Calculations on an O atom (bonded to 3 In and 1 Zn; 3.46 Å from the defect) at interstitial H (charge -1; as a hydroxyl; nearest metals Zn at 2.3 Å, Zn at 2.4 Å, Ga at 2.7 Å, Zn at 2.7 Å and Ga at 2.7 Å) in a-InGaZnO (In:Ga:Zn = 2:2:1) with HSE06 on r²SCAN geometries (remark: such values missed their lab check; a learned potential made the glass; the structure isn't a minimum in HSE06; metals trap two of the electrons, and in HSE06 such forms are almost never as stable as charge +1) yield a ¹⁷O quadrupole coupling C_Q (eQV_zz/h) of -3.60 MHz.
Calculations on HCl on clean Ru(0001) (intact molecule, surface coverage 0.99 nm^-2) with RPBE (remark: the same calculation in r2SCAN+rVV10 missed its lab check; at best metastable, as a reacted form is lower in r2SCAN+rVV10) yield a binding energy to the surface (negative if bound) of -0.03 eV.
Calculations on the reaction Si2H6(g) → SiH3* + SiH3* (dissociative adsorption) at two neighbouring atoms of a step's edge (bare Si and bare Si) on stepped 4H-SiC(000-1) surface with bilayer steps, H-terminated except at the reaction site (2.62 nm² slab cell) with ωB97M-V//r²SCAN+rVV10 (remark: not checked against measurements; a structure isn't fully relaxed; its electronic state is in doubt) yield a reaction energy with the separated reactants as the zero of energy, to the product of -3.20 eV.
Calculations on single Sn adatom on a free-standing pristine 1T-SnS2 monolayer with r²SCAN+rVV10 (remark: this method missed its lab check; may not be converged) yield an adsorption energy at the most stable site, relative to the isolated atom (positive = bound) of 2.35 eV and an adsorption energy at the most stable site relative to bulk Sn, negative if more stable than the bulk of 1.04 eV.